GGA-PBEsol gives the point defect Ag<sub>Cu</sub> (next to 4 Al, 1 Cu and 3 Ni) in Ni<sub>3</sub>Cu<sub>3</sub>Al<sub>2</sub> in No. 160 (1 in every 12 substituted) an average DOS within approximately ±0.4 eV of the Fermi level of 0.542 states/eV per atom.
SCAN+rVV10 predicts that Ca<sub>2</sub>PbSnO<sub>6</sub> in No. 14 has a theoretical minimum direct band gap of 2.054 eV.
DFT-LDA gives KYSiS<sub>4</sub> in No. 4 a theoretical bandgap of 2.63 eV.
r²SCAN gives the point defect Ni<sub>Zn</sub> (site 3 of 5) in Ca<sub>2</sub>Zn<sub>7</sub>In in No. 115 (14.3% Ni substitution) an average DOS within approximately ±0.4 eV of the Fermi level of 0.488 states/eV per atom.
HSE gives the NbNi (110) surface in No. 123 (film thickness 5.7 Å) a vacuum work function of 4.03 eV.
DFT-LDA gives the VCr<sub>2</sub> (001) surface in No. 139 (film thickness 4.3 Å) (remark: doubtful: it includes the strain energy of another functional's geometry) a surface formation energy of 4.27 J/m2.
r²SCAN gives Ti substituting for Hf in HfFe4Pt in F-43m (1 in 4) (remark: doubtful) an average DOS within approximately ±0.4 eV of the Fermi level of 0.711 states/eV per atom, a spin polarisation of the electronic states near the Fermi level of -54.22 %, a net μ<sub>spin</sub> per cell of 38.26 μ_B and a maximum local spin moment of 2.590 μ_B.
HSE predicts that the In<sub>2</sub>GeS (110) surface in No. 122 (film thickness 8.5 Å) has a surface formation energy of 0.45 J/m2.
HSE12s gives the Ta<sub>3</sub>Mo (001) surface in No. 129 (film thickness 13.0 Å) a theoretical bandgap of 0.00 eV.
MACE-MPA-0 (machine-learned potential) predicts that the (100) surface of ZrIrCu in Cmcm (4.2 Å film) has a surface formation energy of 1.80 J/m2.
r²SCAN gives the BiIn<sub>2</sub>GaS<sub>6</sub> (010) surface in No. 11 (film thickness 3.8 Å) a surface formation energy of 0.20 J/m2.
GGA-PBEsol predicts that InAlSeS in No. 8 has an average volume per atom of 26.5 Å³/atom.
HSE predicts that O substituting for N in Ba3FeN3 in P63/m (1 in 12) (remark: doubtful: it includes the strain energy of another functional's geometry) has a ΔE<sub>sub</sub> of -2.96 eV.
HSE gives Zr2Ir3PtSi4 in P-4m2 an average DOS within approximately ±0.4 eV of the Fermi level of 0.277 states/eV per atom.
r²SCAN+SOC gives the point defect H<sub>i</sub><sup>0</sup> in TaAu<sub>4</sub> in No. 12 (supercell of 30 atoms) an average DOS within approximately ±0.4 eV of the Fermi level of 0.545 states/eV per atom.
HSE predicts that MgAl<sub>2</sub>Se<sub>4</sub> in No. 121 has an incompressibility of 40 GPa.
GGA-PBEsol predicts that Mg<sub>2</sub>ZrAu<sub>2</sub>Ga<sub>2</sub> in No. 12 (remark: doubtful: two programs disagree under PBEsol) has an index of refraction at 193 nm of 0.897.
r²SCAN gives the point defect V<sub>As</sub><sup>0</sup> (site 2 of 6) in In<sub>2</sub>Ga<sub>3</sub>BAs<sub>6</sub> in No. 25 (supercell of 24 atoms) a mean radial shift ⟨Δr⟩ of the defect's first neighbours (negative if inward) of -0.193 Å and a largest displacement magnitude among host-lattice atoms of 1.187 Å.
r²SCAN predicts that the TaWMo<sub>3</sub> (010) surface in No. 8 (film thickness 8.9 Å) has a surface formation energy of 3.08 J/m2.
r²SCAN predicts that the point defect Zr<sub>La</sub> in La<sub>2</sub>Rh<sub>3</sub>AuSb<sub>4</sub> in No. 21 (1 in every 6 substituted) has a length of lattice vector a of 6.521 Å, a lattice constant b of 6.526 Å, a unit cell dimension c of 10.53 Å, a mean dopant–neighbour distance over the 18 closest atoms of 3.563 Å and a change in cell volume per atom of -0.049 %.
GGA-PBEsol gives Ge substituting for As in BaTa2As2O11 in R-3m (25% Ge) (remark: doubtful: the cell's symmetry or starting geometry may have kept it from a lower structure) a maximum local spin moment of 0.313 μ_B.
HSE gives Mg8N4HF3 in R-3m a median optical excitation energy of 9.019 eV.
GGA-PBEsol gives the Ir<sub>3</sub>Co<sub>2</sub> (10-11) surface in No. 166 (film thickness 6.9 Å) a magnetic moment per atom of 0.67 Bohr magnetons per atom.
GGA-PBEsol gives the point defect V<sub>Ti</sub><sup>0</sup> (site 3 of 3) in NaTi<sub>5</sub>Se<sub>8</sub> in No. 12 (28-atom supercell, elemental reference states) a formation energy of 2.60 eV.
r²SCAN predicts that the point defect Hg<sub>In</sub> in Au<sub>4</sub>InSn<sub>2</sub> in No. 55 (1 in every 4 substituted) has a ΔE<sub>sub</sub> of 0.60 eV.
PBEsol+SOC predicts that Li6UO6 in R-3m has a theoretical bandgap of 1.86 eV.
r²SCAN+rVV10 gives the (100) surface of YbNi2P2 in I4/mmm (7.7 Å film) a theoretical bandgap of 0.00 eV.
r²SCAN gives the point defect V<sub>Pt</sub><sup>0</sup> (site 2 of 4) in MoPt<sub>9</sub>In<sub>2</sub> in No. 123 (24-atom supercell, elemental reference states) a formation energy of 0.71 eV.
r²SCAN+D3(BJ) gives ordered Hf<sub>0.5</sub>Ti<sub>0.5</sub>Br<sub>3</sub> in No. 162 a length of lattice vector a of 6.672 Å and a unit cell dimension c of 6.158 Å.
TASK gives the LiRhS<sub>2</sub> (10-10) surface in No. 164 (film thickness 6.2 Å) an electron affinity χ of 5.09 eV.
WC predicts that the RuNi<sub>4</sub>Al<sub>5</sub> (100) surface in No. 12 (film thickness 11.8 Å) (remark: doubtful: it includes the strain energy of another functional's geometry) has a surface formation energy of 2.28 J/m2.
PBEsol+DMFT gives the (110) surface of Ru4FeAl5 in P4/mmm (6.3 Å film) a largest local d moment surviving at long times in the paramagnet of 1.905 μ_B and a largest unscreened (instantaneous) d-shell local moment of 2.319 μ_B.